Calculations on MgAg3Ga3 (space group R-3m) with PBEsol (remark: without LO-TO splitting) yield a highest-frequency Γ mode without LO–TO splitting of 240 1/cm.